Computed values

crystal & space group & theory & remark & magnetization M [μB/atom] \\
\hline
Li$_3$Cd$_2$In$_3$ & #160 & r2SCAN & - & 0.0 \\
BaSr$_2$O & #227 & r2SCAN & - & 0.0 \\
Ba$_3$BiO & #194 & r2SCAN & the magnetic order is undecided & 0.1 \\
Li$_3$MgGe & #160 & r2SCAN+rVV10 & - & 0.0 \\